At the PET-OMAD-S (machine-learned potential) level, HgTe (P3221) (-2% biaxial strain in the (11-20) plane) shows a lowest optical phonon at the zone centre (negative if imaginary) of 18.77 cm⁻¹.

According to DFT (PBEsol), TiCoCuAl (Pmm2) has a lowest optical phonon at the zone centre (negative if imaginary) of 114.0 cm⁻¹.

At the r2SCAN meta-GGA level, Mo5Sc (C2/m, monoclinic) (+1.5% biaxial strain parallel to (001)) shows a lowest optical phonon at the zone centre (negative if imaginary) of 137.3 cm⁻¹.

According to DFT (PBEsol), Mg3AlGaS6 (R3m) has a lowest optical phonon at the zone centre (negative if imaginary) of 36.05 cm⁻¹.

According to CHGNet 0.3.0 (machine-learned potential), RuTi5 (Cmmm, orthorhombic) (+3% [100] uniaxial strain) has a lowest optical phonon at the zone centre (negative if imaginary) of -67.03 cm⁻¹.

According to HSE06 hybrid DFT, Mg2AsP7 (P1) has a lowest optical phonon at the zone centre (negative if imaginary) of 114.8 cm⁻¹.

According to DFT (PBEsol), TaLaBa2O6 (R-3, rhombohedral) (-1.2% biaxial strain parallel to (10-10)) has a lowest optical phonon at the zone centre (negative if imaginary) of 59.91 cm⁻¹.

According to DFT (PBEsol), Sn2Ir2Sm (I4/mmm, tetragonal) has a lowest optical phonon at the zone centre (negative if imaginary) of 66.13 cm⁻¹.

According to PET-OMAD-S (machine-learned potential), BaPdSi2 (R-3m) has a lowest optical phonon at the zone centre (negative if imaginary) of 97.22 cm⁻¹.

At the HSE06 hybrid DFT level, ordered In0.2Ga0.8P0.2As0.8 (R3m, rhombohedral) (under 2 GPa) shows a lowest optical phonon at the zone centre (negative if imaginary) of 40.09 cm⁻¹.

According to PET-OMAD-S (machine-learned potential), Nb4GeC2Sb (P-6m2, hexagonal) has a lowest optical phonon at the zone centre (negative if imaginary) of 85.99 cm⁻¹.

According to r2SCAN meta-GGA, BiCaN (Pmmn, orthorhombic) has a lowest optical phonon at the zone centre (negative if imaginary) of -53.14 cm⁻¹.

At the PET-MAD-S 1.6+D3(BJ) (machine-learned potential) level, TeS2 (C2, monoclinic) (shear strain of +2.25% between the [001] and [010] directions) (remark: doubtful: it relaxed to a cell whose proportions differ from the given one's by over 8%) shows a lowest optical phonon at the zone centre (negative if imaginary) of 132.8 cm⁻¹.

According to r2SCAN meta-GGA, C40 CrSi2 has a lowest optical phonon at the zone centre (negative if imaginary) of 209.4 cm⁻¹.

According to r2SCAN meta-GGA, Y2C electride (R-3m, rhombohedral) (shear strain of +1.5% between the [11-20] and [1-100] directions) has a lowest optical phonon at the zone centre (negative if imaginary) of 128.6 cm⁻¹.

According to PET-MAD-S 1.6 (machine-learned potential), HgNa2K2As2 (R-3m, rhombohedral) has a lowest optical phonon at the zone centre (negative if imaginary) of 28.63 cm⁻¹.